Simulation summary

When Zn on Hf's site near the interface of amorphous HfO2 on amorphous InGaZn4O7 (1.7 Å into the amorphous HfO2 from interface 1, at a site bonded to 7 O) is calculated with TASK (remark: one site in one model; one charge is only metastable; the glass itself may hold the carrier; includes a wider rearrangement of the stack; the same calculation in HSE06 missed its lab check), the transition level above valence band of amorphous InGaZn4O7 (-1/-2) is 0.06 eV.